First-principles data

DFT-LDA gives In4P3As in R-3m a density of states within about 0.2 eV of the Fermi level of 0.491 states/eV per atom.

r²SCAN predicts that lithium calcium silicide (Li2CaSi) in F-43m, no. 216 has a formation energy of -0.3 eV per atom.

MACE-MPA-0 (machine-learned potential) gives Ti2Si3C5 in P3m1, no. 156 a shear modulus (Hill average) of 82.65 GPa, a Young's modulus (Hill average) of 215.0 GPa, an elastic constant C11 of 329.9 GPa, an elastic constant C12 of 134.7 GPa, an elastic constant C13 of 116.2 GPa and an elastic constant C33 of 247.0 GPa.

GGA-PBEsol predicts that Ta3Nb4 in I4/mmm (-1.6% biaxial strain in the (001) plane) has a volume of 17 Å³ per atom.

PBEsol+DMFT predicts that calcium rhodium silicide (CaRhSi3) in I4mm, no. 107 has a largest lasting moment of a d shell in the paramagnet of 0.000 μB, a largest instantaneous moment of a d shell of 1.099 μB and a mass enhancement of the quasiparticles of 1.015.

DFT-LDA predicts that MoNiAl2 intermetallic in P4mm, no. 99 has a volume of 14 Å³ per atom.

MACE-MPA-0 (machine-learned potential) gives lead cadmium tin sulfide (PbCdSnS3) in P3m1, no. 156 a volume of 24 Å³ per atom.

r²SCAN gives MgZn5S4Se2 in P3m1 (-1% biaxial strain in the (0001) plane) a lattice constant a of 3.859 Å, a lattice constant c of 19.36 Å, a density of 4.239 g/cm³, a mean distance to the nearest neighbour of 2.362 Å, a shortest distance from Se to its first shell of neighbours of 2.409 Å and a longest distance from Se to its first shell of neighbours of 2.474 Å.